Computed values

* (0001) surface of β-Si<sub>3</sub>N<sub>4</sub> terminated by OH (6.0 nm⁻²) and NH (6.0 nm⁻²), etch step (*N)SiF3 + HF(g) → *NH + SiF4(g) (HF breaking the last Si-N back bond; once the site has reacted with 2 HF), simulation box with 1.50 nm² in-plane area: transition-state theory on r2SCAN+rVV10 (remark: this method missed its lab check on barriers; a higher saddle may lie on the way; the reference surface relaxed to a lower form; the surface is metastable, as it has a lower form) log10(r/s⁻¹) for barrier crossing per vacant site from the gas at 1 Torr and 250 °C -1.0, log10(r/s⁻¹) for barrier crossing per vacant site from the gas at 1 Torr and 600 °C 0.1, decadic logarithm of the barrier-crossing rate constant in s⁻¹ from the adsorbed state at 25 °C -3.8, decadic logarithm of the barrier-crossing rate constant in s⁻¹ from the adsorbed state at 250 °C 2.9, decadic logarithm of the barrier-crossing rate constant in s⁻¹ from the adsorbed state at 600 °C 6.5
* Si(001)-(2×1):Cl at an in-plane strain of −3.0%, reaction H(g) + Cl* → HCl(g) (abstraction by a radical) at a surface Si atom, slab model with a 2.22 nm² lateral cell: transition-state theory on HSE06-D3(BJ)//r2SCAN+rVV10 with a ωB97M-V cluster correction (remark: r2SCAN+rVV10 missed its lab check on barriers) log10(rate/s⁻¹) per free site from the gas at 1 Torr, 400 °C 1.9, log10(rate/s⁻¹) per free site from the gas at 1 Torr, 600 °C 2.8, log10(rate/s⁻¹) per free site from the gas at 1 Torr, 800 °C 3.5, log10(rate/s⁻¹) per free site from the gas at 1 Torr, 1000 °C 3.9
* hydroxylated α-cristobalite SiO<sub>2</sub>(101) with 4.9 single silanols per nm², etch step (*CH2)2(*O)SiF + HF(g) → (*CH2)(*O)SiF2 + *CH3 (HF breaking the Si-C back bond; CH2 in place of two of the site's O neighbours), periodic surface cell, 1.63 nm² in area: transition-state theory on rev-vdW-DF2//r2SCAN+rVV10 (remark: r2SCAN+rVV10 missed its lab check on barriers) log10(rate/s⁻¹) per free site, from the gas at 1 Torr and 25 °C -23.2, log10(rate/s⁻¹) per free site, from the gas at 1 Torr and 250 °C -12.2, log10(rate/s⁻¹) per free site, from the gas at 1 Torr and 600 °C -6.3, common logarithm of the elementary-step rate constant in s⁻¹ at 25 °C, referenced to the adsorbed state -23.1, common logarithm of the elementary-step rate constant in s⁻¹ at 250 °C, referenced to the adsorbed state -7.9, common logarithm of the elementary-step rate constant in s⁻¹ at 600 °C, referenced to the adsorbed state 0.1
* F/Ge(100)-(2×1) with F-Ge-Ge-F dimers, etch step (*Ge)2GeF2 + HF(g) → (*Ge)GeF3 + *GeH (HF breaking the Ge-Ge back bond; once the site has reacted with 1 F2), simulation box with 1.28 nm² in-plane area: transition-state theory on r2SCAN+rVV10 (remark: this method missed its lab check on barriers) log10(r/s⁻¹) for barrier crossing per vacant site from the gas at 1 Torr and 25 °C -17.3, log10(r/s⁻¹) for barrier crossing per vacant site from the gas at 1 Torr and 250 °C -8.4, log10(r/s⁻¹) for barrier crossing per vacant site from the gas at 1 Torr and 600 °C -3.6, decadic logarithm of the barrier-crossing rate constant in s⁻¹ from the adsorbed state at 25 °C -16.4, decadic logarithm of the barrier-crossing rate constant in s⁻¹ from the adsorbed state at 250 °C -3.7, decadic logarithm of the barrier-crossing rate constant in s⁻¹ from the adsorbed state at 600 °C 3.1
* α-AlF3(01-12) at its sixfold site, ligand transfer F* + CCl4 → Cl* + CFCl3, which hands Cl to a top Al atom (originally bonded to 6 F), 1.92 nm² cell: transition-state theory on RPBE//r2SCAN+rVV10 (remark: r2SCAN+rVV10 missed its lab check on barriers; a higher saddle may lie on the way; the barrier may be largely the molecule's release from another site; the saddle may be that of another motion) log10(rate/s⁻¹) per free site, from the gas at 1 Torr and 150 °C -11.1, log10(rate/s⁻¹) per free site, from the gas at 1 Torr and 250 °C -8.7, log10(rate/s⁻¹) per free site, from the gas at 1 Torr and 350 °C -7.0
* H-saturated 4H-SiC(0001) with single-bilayer steps, reaction SiHCl(g) + H* → SiH2Cl* (insertion in a surface bond) at a surface C atom at a step's edge, slab model with a 2.62 nm² lateral cell: transition-state theory on HSE06-D3(BJ)//r2SCAN+rVV10 (remark: not checked against measurements) log10(rate/s⁻¹) per free site from the gas at 1 Torr, 1100 °C -0.9, log10(rate/s⁻¹) per free site from the gas at 1 Torr, 1350 °C -0.3, log10(rate/s⁻¹) per free site from the gas at 1 Torr, 1600 °C 0.1, log k (base 10, s⁻¹) referenced to the adsorbed state, T = 1100 °C 7.1, log k (base 10, s⁻¹) referenced to the adsorbed state, T = 1350 °C 8.0, log k (base 10, s⁻¹) referenced to the adsorbed state, T = 1600 °C 8.7
* Si<sub>0.5</sub>Ge<sub>0.5</sub>(100)-(2×1):H (one H per dimer atom), etch step (*Ge)2Si(OH)2 + H2O(g) → (*Ge)Si(OH)3 + *GeH (H2O breaking the Si-Ge back bond; once the site has reacted with 1 H2O), reacting Si: initial d(Si-O) = 1.64, 1.65 Å, d(Si-Ge) = 2.38, 2.39 Å, 2.38 Å bond broken, 1.22 nm² supercell: transition-state theory on rev-vdW-DF2//r2SCAN+rVV10 (remark: r2SCAN+rVV10 missed its lab check on barriers; one random arrangement of the alloy) log10(r/s⁻¹) for barrier crossing per vacant site from the gas at 1 Torr and 25 °C -9.2, log10(r/s⁻¹) for barrier crossing per vacant site from the gas at 1 Torr and 250 °C -4.6, log10(r/s⁻¹) for barrier crossing per vacant site from the gas at 1 Torr and 600 °C -2.0, decadic logarithm of the barrier-crossing rate constant in s⁻¹ from the adsorbed state at 25 °C -5.8, decadic logarithm of the barrier-crossing rate constant in s⁻¹ from the adsorbed state at 250 °C 1.8, decadic logarithm of the barrier-crossing rate constant in s⁻¹ from the adsorbed state at 600 °C 5.8
* adsorbate-free GaN(10-10), reaction NH2N(CH3)2(g) → NH2* + N(CH3)2* (dissociative adsorption; NH2 goes to the N atom and N(CH3)2 to the Ga atom) at two top atoms that surface each other across a trough (bare Ga and bare N), slab model with a 1.32 nm² lateral cell: transition-state theory on rev-vdW-DF2//r2SCAN+rVV10 (remark: r2SCAN+rVV10 missed its lab check on barriers) log10(rate/s⁻¹) per free site from the gas at 1 Torr, 700 °C -0.2, log10(rate/s⁻¹) per free site from the gas at 1 Torr, 900 °C 0.2, log10(rate/s⁻¹) per free site from the gas at 1 Torr, 1100 °C 0.5, log k (base 10, s⁻¹) referenced to the adsorbed state, T = 700 °C 2.9, log k (base 10, s⁻¹) referenced to the adsorbed state, T = 900 °C 5.0, log k (base 10, s⁻¹) referenced to the adsorbed state, T = 1100 °C 6.4
* NiAl (110) surface, no adsorbates, etch step NF3(g) → F (on 1 Al) + 2 F (each on 2 Al) + N (on 2 Al and 2 Ni) (NF3 breaking its N-F bond), periodic surface cell, 0.92 nm² in area: transition-state theory on rev-vdW-DF2//r2SCAN+rVV10 (remark: not checked against measurements) log10(rate/s⁻¹) per free site, from the gas at 1 Torr and 25 °C 0.1, log10(rate/s⁻¹) per free site, from the gas at 1 Torr and 250 °C 1.0, log10(rate/s⁻¹) per free site, from the gas at 1 Torr and 600 °C 1.7, common logarithm of the elementary-step rate constant in s⁻¹ at 25 °C, referenced to the adsorbed state 8.8
* bare Si<sub>0.75</sub>Ge<sub>0.25</sub>(001)-2×1 surface, reaction SiH4(g) → SiH3* + H* (dissociative adsorption) at the two atoms of one dimer (bare Si and bare Si), slab model with a 2.41 nm² lateral cell: transition-state theory on rev-vdW-DF2//r2SCAN+rVV10 (remark: r2SCAN+rVV10 missed its lab check on barriers; one random arrangement of the alloy) log10(rate/s⁻¹) per free site from the gas at 1 Torr, 400 °C 2.4, log10(rate/s⁻¹) per free site from the gas at 1 Torr, 600 °C 2.6, log10(rate/s⁻¹) per free site from the gas at 1 Torr, 800 °C 2.7, log10(rate/s⁻¹) per free site from the gas at 1 Torr, 1000 °C 2.8, log k (base 10, s⁻¹) referenced to the adsorbed state, T = 400 °C 9.6, log k (base 10, s⁻¹) referenced to the adsorbed state, T = 600 °C 10.1
* β-Ga<sub>2</sub>O<sub>3</sub>(010), hydroxylated, terminal OH 5.8 nm⁻², bridging OH 5.8 nm⁻², reaction O-GaEt2* + H2O → O-GaEt(OH)* + C2H6 (co-reactant's ligand exchange; following O-H* + GaEt3 → O-GaEt2* + C2H6; the grafted Ga is bonded to one O and one OH of the surface), slab model with a 1.37 nm² lateral cell: transition-state theory on r2SCAN+rVV10 (remark: this method missed its lab check on barriers; a higher saddle may lie on the way; a lower path may exist; the barrier may be largely the molecule's release from another site) log10(rate/s⁻¹) per free site from the gas at 1 Torr, 200 °C -2.6, log10(rate/s⁻¹) per free site from the gas at 1 Torr, 300 °C -1.8, log10(rate/s⁻¹) per free site from the gas at 1 Torr, 400 °C -1.2, log k (base 10, s⁻¹) referenced to the adsorbed state, T = 100 °C -4.1, log k (base 10, s⁻¹) referenced to the adsorbed state, T = 200 °C -0.6, log k (base 10, s⁻¹) referenced to the adsorbed state, T = 300 °C 1.8
* H-covered GaP(001)-2×2, reaction PH3(g) + H* → PH2* + H2(g) (exchange with a surface group; the molecule's H atom bonds to the surface group's H atom, and the rest of the molecule stays on the surface) at a surface P atom, one H atom per surface dimer, 1.18 nm² supercell: transition-state theory on r2SCAN+rVV10 (remark: not checked against measurements) log10(rate/s⁻¹) per free site from the gas at 1 Torr, 400 °C -10.0, log10(rate/s⁻¹) per free site from the gas at 1 Torr, 550 °C -7.7, log10(rate/s⁻¹) per free site from the gas at 1 Torr, 700 °C -6.1, log k (base 10, s⁻¹) referenced to the adsorbed state, T = 400 °C -2.7, log k (base 10, s⁻¹) referenced to the adsorbed state, T = 550 °C -0.1, log k (base 10, s⁻¹) referenced to the adsorbed state, T = 700 °C 1.6